Formula & Case & Method & Remark & In-S distance (In with 6 neighbors) [Å] & In-Se distance (In with 6 neighbors) [Å] & Shortest In-Se distance (In with 4 neighbors) [Å] & Longest In-Se distance (In with 4 neighbors) [Å] \\
\hline
monolayer of In$_2$SSe$_2$ adopting the α-In$_2$Se$_3$ structure, layer sequence Se–In–Se–In–S from top to bottom & reversed polarity (4-fold metal at top), cell clamped to the polar one (4-fold metal at bottom) & r2SCAN+rVV10 & not checked against measurements & 2.57 & 2.86 & 2.50 & 2.62 \\